Simulation summary

rev-vdW-DF2 gives RhCl(CO)* dissociation into RhCl* and CO* on I-precovered Rh(111) (4.0 I/nm²) (simulation cell of 1.01 nm² in the surface plane) (remark: this method missed its lab check on clean surfaces' barriers; the barrier may be too high, as the path starts above the reactants' lowest state; the saddle has no imaginary mode on a rigid slab) a forward activation barrier from the adsorbed reactant of 0.66 eV, a reverse barrier height, Eb,rev, from products at infinite separation on the surface of 0.51 eV and a transition-state energy relative to that on the clean surface, both referenced to the gas phase of 0.45 eV. r2SCAN ΔSCF on r2SCAN+rVV10 geometries predicts that an Al atom (bonded to 3 Cl, and to Ni of the surface) of intact adsorbed AlCl3 on pristine NiAl(110) (areal coverage of 1.08 per square nanometer) (remark: its lab check passed, but had no case like this) has an EB(Al 2p3/2) − EB(substrate Al 2p3/2) of 1.52 eV, an Al 2p3/2 CLS in the initial-state approximation, relative to the substrate peak of 1.08 eV and an Al 2p3/2 XPS shift due to final-state effects, measured from the substrate's own peak of 0.44 eV.